Pt$_2$Sn$_3$ (P6$_3$/mmc) by PBEsol with spin–orbit coupling -> electron–phonon coupling constant λ 0.40, percentage of the electron-phonon coupling constant λ from the three lowest branches 34 %, superconducting T$_c$ 0.15 K, superconducting critical temperature T$_c$ (anisotropic calculation) 0.18 K, superconducting transition temperature from the McMillan formula 0.18 K, T$_c$^AD 0.18 K
Sc3Zr5N8 (R-3m) by DFT (r2SCAN) -> electron–phonon coupling constant λ 0.61, percentage of the electron-phonon coupling constant λ from the three lowest branches 9 %, superconducting T$_c$ 6.3 K, superconducting critical temperature T$_c$ (anisotropic calculation) 6.7 K, superconducting transition temperature from the McMillan formula 7.0 K, T$_c$^AD 7.2 K